Computed values

formula, case, theory, remark, dipolar ⁹³Nb hyperfine coupling T (A∥ = A_iso + 2T) [MHz]
monoclinic ZrO₂, "niobium-scandium pair (Nb_Zr–Sc_Zr), charge -1, spin 1/2, about C1 symmetry, nucleus: Nb with 7 O at 1.96 to 2.31 Å, part of the defect and with the most spin", HSE06, "transition-metal guests' couplings missed their lab check; the orbital term is left out, and may be large", 110